Calculated properties

At the r2SCAN+rVV10 level, Bi2RuO7 in P-1 shows a crystal density of 7.80 g/cm3, an energy relative to competing phases of 24 meV atom⁻¹ and an E_coh per atom of 4.26 eV per atom.

At the r2SCAN+rVV10 level, SiTeO5 in P21 shows an energy relative to competing phases of 8 meV atom⁻¹.

At the r²SCAN level, TiV2In in Fm-3m shows a formation energy of -0.09 eV per atom.

At the r2SCAN+rVV10 level, LiBiO3 in Pccn shows a bulk modulus of 103 GPa.

At the r2SCAN+U level, LaCu2O4 in C2/c (remark: the magnetic order is undecided) shows a max. atomic moment of 0.63 μ_B, a saturation magnetisation μ_0M_s of 0.14 T and a min(E_non-FM) − E_FM of 1 meV per magnetic atom.

At the r²SCAN level, NbGe2 in Cmcm shows a crystal density of 7.87 g/cm3, an E_coh per atom of 4.91 eV per atom and an electronic density of states at the Fermi level N(E_F) of 0.505 per eV per atom. Experimentally, NbGe2 (CrSi2 type, P6222) has a density of 8.2 g/cm³ (x-ray density).

According to r²SCAN, CaPtW3O12 in R-3 has a bulk modulus of 17 GPa.

At the r²SCAN level, PtHfIrO6 in P42nm shows an atomic volume of 11.4 Å³/atom.

At the r²SCAN level, ScRuSn2 in P-3m1 shows an atomic volume of 20.6 Å³/atom.

At the the calculation of magnetocrystalline anisotropy (cubic symmetry alone, to second order) level, Fe2Al3Si in Fd-3m shows a magnetic anisotropy constant K (r²SCAN, self-consistent) of 0.00 MJ/m³ and a self-consistent r2SCAN magnetic anisotropy energy per magnetic atom of 0.000 meV.

At the PBEsol+DMFT at 600 K with a fixed double counting level, Fe3Ga4Al3 in Im-3m (double counting: fixed, bands: pbesol, kelvin: 600) shows a minimum of the magnetic-ion character at the VBM and at the CBM (DMFT, 0 if gapless or if the gap is set by a wide band) of 0.00 %.

At the r2SCAN+rVV10 level, BiP2O6F in P21/c shows a calculated E_gap of 5.32 eV.

At the r2SCAN+DMFT at 600 K with a fixed double counting level, CuNb2Te4 in Pm shows a minimum of the magnetic-ion character at the VBM and at the CBM (DMFT, 0 if gapless or if the gap is set by a wide band) of 0.00 %.

At the r²SCAN level, AlVO4 in P2/c shows a net spin moment of 0.00 μ_B/atom.

At the r2SCAN+U level, AgCo(SeO3)2 in P21/c shows a shear modulus of elasticity of 35 GPa and a tensile modulus of 92 GPa.

At the r²SCAN level, LaCoSi2(1 1 1) in Cmcm shows a work function φ of 3.71 eV.

According to derived from VASP (r2SCAN) and from the RPA on formation and cohesion (on r2SCAN's orbitals), NbVC2 in R-3m has an unsigned error in the DFT E_form relative to RPA of 0.01 eV per atom.

According to r²SCAN, ErCrCoSi2(1 1 2) in P4/nmm has a work function φ of 4.22 eV.

At the r²SCAN level, Fe3CuAl6 in P4/mmm shows an atomic volume of 12.5 Å³/atom.

At the r²SCAN level, CaMnIrO6 in P-31c shows a bulk modulus of 116 GPa.

At the r²SCAN level, P3N5 in P21/c shows a net spin moment of 0.00 μ_B/atom.

At the r2SCAN+U level, Ni2Ga2O5 in P-1 shows a calculated direct band gap of 2.40 eV.

At the r²SCAN level, HfV6Rh in P21/m shows a formation energy of -0.22 eV per atom.

At the r²SCAN level, Ti2Mo3Mn6In in Immm shows a formation energy of 0.06 eV per atom.